Simulation summary

Calculations on MoO$_2$Br$_2$(ads) on Al-precovered Mo(321) with an Al areal density of 5.4 × 10^14 cm⁻² (lateral cell area: 1.11 nm²) with optB88-vdW//rev-vdW-DF2 (remark: the same calculation in rev-vdW-DF2 missed its lab check on clean surfaces; it may split as it lands; an adsorbed state may be short-lived) yield a ΔE$_{ads}$ relative to the clean surface (positive = weaker adsorption) of 0.84 eV.
Calculations on Sc single atom + V_S(top) + V_S(bottom), nearest pair, in free-standing 1T-ZrS$_2$ monolayer (as adsorbed) with r2SCAN+rVV10 (remark: this method missed its lab check) yield an out-of-plane distance from the center plane of the sheet of 2.31 Å.